Calculated properties

- Pt3GaSi2 in P21/m: DFT-r2SCAN Bader partial charge averaged over Pt sites -1.06 e, Bader partial charge averaged over Ga sites 0.75 e, Bader partial charge averaged over Si sites 1.21 e
- Ti4Sb in Imma: DFT-r2SCAN Bader partial charge averaged over Ti sites 0.44 e, Bader partial charge averaged over Sb sites -1.77 e
- Na2MnZr2S6 in C2/m: DFT-r2SCAN Bader partial charge averaged over Na sites 0.87 e, Bader partial charge averaged over Mn sites 1.29 e, Bader partial charge averaged over Zr sites 2.22 e, Bader partial charge averaged over S sites -1.25 e
- Ba3Pt3In in C2/m: DFT-r2SCAN Bader partial charge averaged over Ba sites 1.21 e, Bader partial charge averaged over Pt sites -1.33 e, Bader partial charge averaged over In sites 0.36 e
- SrInSi in C2/m: DFT-r2SCAN Bader partial charge averaged over Sr sites 1.32 e, Bader partial charge averaged over In sites -0.45 e, Bader partial charge averaged over Si sites -0.87 e
- Ba3In2Ga2Ge4 in P-3m1: DFT-r2SCAN Bader partial charge averaged over Ba sites 1.23 e, Bader partial charge averaged over In sites 0.36 e, Bader partial charge averaged over Ga sites -0.29 e, Bader partial charge averaged over Ge sites -0.96 e
- Ti3CuZn2 in P4/mmm: DFT-r2SCAN Bader partial charge averaged over Ti sites 1.05 e, Bader partial charge averaged over Cu sites -1.15 e, Bader partial charge averaged over Zn sites -1.00 e
- Rb4AgAuP2 in C2/m: r2SCAN+rVV10 Bader partial charge averaged over Rb sites 0.73 e, Bader partial charge averaged over Ag sites -0.16 e, Bader partial charge averaged over Au sites -0.55 e, Bader partial charge averaged over P sites -1.11 e
- Y8Ir in P-62m: DFT-r2SCAN Bader partial charge averaged over Y sites 0.34 e, Bader partial charge averaged over Ir sites -2.75 e
- Li4Cu3Mn(PO4)4 in Pm: r2SCAN+U Bader partial charge averaged over Li sites 0.91 e, Bader partial charge averaged over Cu sites 1.34 e, Bader partial charge averaged over Mn sites 1.61 e, Bader partial charge averaged over P sites 3.86 e, Bader partial charge averaged over O sites -1.54 e
- C9H10ClNO in P-1: r2SCAN+rVV10 Bader partial charge averaged over C sites 0.19 e, Bader partial charge averaged over H sites 0.11 e, Bader partial charge averaged over O sites -1.24 e, Bader partial charge averaged over N sites -1.32 e, Bader partial charge averaged over Cl sites -0.28 e
- Co4Ir5 in Immm: DFT-r2SCAN Bader partial charge averaged over Co sites 0.40 e, Bader partial charge averaged over Ir sites -0.32 e
- TaNb6Mo5 in Cmmm: DFT-r2SCAN Bader partial charge averaged over Ta sites 0.00 e, Bader partial charge averaged over Nb sites 0.49 e, Bader partial charge averaged over Mo sites -0.59 e
- Na2Ga2As3 in P21/c: DFT-r2SCAN Bader partial charge averaged over Na sites 0.84 e, Bader partial charge averaged over Ga sites 0.65 e, Bader partial charge averaged over As sites -0.99 e
- Zr3Ti2Rh3 in Immm: DFT-r2SCAN Bader partial charge averaged over Zr sites 1.29 e, Bader partial charge averaged over Ti sites 0.71 e, Bader partial charge averaged over Rh sites -1.76 e
- RbLaCdS3 in Cmcm: r2SCAN+rVV10 Bader partial charge averaged over Rb sites 0.84 e, Bader partial charge averaged over La sites 1.91 e, Bader partial charge averaged over Cd sites 0.76 e, Bader partial charge averaged over S sites -1.17 e